Simulation summary

We ran r2SCAN meta-GGA on Mg3Y3PtCu2 (space group P-62m) (at 8 GPa) and found that its ΔV/V is -9.088 %.

We ran DFT (PBEsol) on Rh2Co3 (space group I4/mmm, tetragonal) (at p = 4 GPa) and found that its ΔV/V is -1.574 %.

We ran DFT (PBEsol) on Ga3AsTe3 (space group R3m, rhombohedral) (at p = 1.5 GPa) and found that its ΔV/V is -5.526 %.

We ran r2SCAN meta-GGA on Zr4NiGa (space group P4/mcc, tetragonal) (at p = 3 GPa) and found that its ΔV/V is -2.455 %.

We ran r2SCAN+D3(BJ) on GePBr (space group P63mc, hexagonal) (at p = 3 GPa) and found that its ΔV/V is -7.569 %.

When La3BiSe2 (space group P-3m1, trigonal) (at p = 1.5 GPa) is calculated with r2SCAN meta-GGA, the ΔV/V is -2.208 %.

When NaBrF2 (space group R-3m, rhombohedral) (at p = 15 GPa) is calculated with HSE06 hybrid DFT, the ΔV/V is -24.25 %.

We ran r2SCAN+D3(BJ) on In3Se4 (space group R-3m, rhombohedral) (at p = 4 GPa) and found that its ΔV/V is -7.458 %.

When Sc4RhAu2Ga (space group R-3m, rhombohedral) (at p = 4.5 GPa) is calculated with r2SCAN meta-GGA, the ΔV/V is -3.586 %.

We ran HSE06+D3 on Bi3S3O2 (space group I4/mmm) (at 2 GPa) and found that its ΔV/V is -2.655 %.

When HfSTe (space group R-3m, rhombohedral) (at p = 4 GPa) is calculated with r2SCAN+rVV10, the ΔV/V is -9.130 %.

When CdHgSe2 (space group P4/mmm, tetragonal) (at p = 0.5 GPa) is calculated with r2SCAN meta-GGA, the ΔV/V is -0.752 %.

When Ti2Ag5 (space group R-3m, rhombohedral) (at p = 6 GPa) is calculated with r2SCAN meta-GGA, the ΔV/V is -4.880 %.

When Co2Ag3Al3 (space group P4/mmm, tetragonal) (at p = 5 GPa) is calculated with DFT (PBEsol), the ΔV/V is -3.344 %.

We ran r2SCAN+rVV10 on CrF6 (space group R-3, rhombohedral) (at p = 6 GPa) and found that its ΔV/V is -13.89 %.

We ran r2SCAN meta-GGA on AgCu2Bi4 (space group R-3m, rhombohedral) (at p = 1.5 GPa) and found that its ΔV/V is -2.181 %.